{"formula": "GaN (10-10) slab with every top Ga bonded to one OH and every top N to one H, plus 6.1 adsorbed HF per nm²", "case": "0.99 nm² cell", "xc": "HSE06//r2SCAN+rVV10", "remark": "a rebuilt layer, which a real surface needn't reach", "highest occupied state of the slab's upper half relative to the vacuum level [eV]": -6.56, "lowest unoccupied eigenvalue of the upper half of the slab, aligned to the vacuum level [eV]": -2.77}
{"formula": "Ge(111) bearing one H per top Ge atom, following adsorption of 3.2 HCl per nm²", "case": "1.25 nm² cell", "xc": "r2SCAN+rVV10", "remark": "a rebuilt layer, which a real surface needn't reach; this method missed its lab check on level shifts", "highest occupied state of the slab's upper half relative to the vacuum level [eV]": -5.11, "lowest unoccupied eigenvalue of the upper half of the slab, aligned to the vacuum level [eV]": -4.18}